Computed values

* gaseous SiMe(NHMe), name: methyl(methylamido)silicon: ωB97M-V//ωB97X-D3(BJ) ground-state multiplicity 1
* amorphous InGaO_x (In/Ga = 3/1), In atom (bonded to 6 O at 2.15 to 2.33 Å), defect-free, quenched sample 1: r2SCAN with semicore states (remark: such values missed their lab check, which had only other elements; a learned potential made the glass) C_Q(¹¹⁵In) 171 MHz
* reaction H2* → 2 H* on Ru(0001) precovered with 1.3 cymene per nm², 1.59 nm² cell, cymene: p-cymene: r2SCAN+rVV10//rev-vdW-DF2 (remark: the same calculation in rev-vdW-DF2 missed its lab check on clean surfaces' barriers; an adsorbed state may be short-lived; the top lies below the separated reactants or products) barrier height from the adsorbed reactant to the transition state -0.06 eV
* ZrBr3 adsorbed on Si-terminated ZrSi2(021) (axes c < a < b): detailed balance with unit sticking on RPBE//rev-vdW-DF2 (remark: the same calculation in rev-vdW-DF2 missed its lab check on binding energies) lg(k<sub>des</sub>/s⁻¹) at T = 200 °C -2.6, lg(k<sub>des</sub>/s⁻¹) at T = 300 °C 1.0, lg(k<sub>des</sub>/s⁻¹) at T = 400 °C 3.5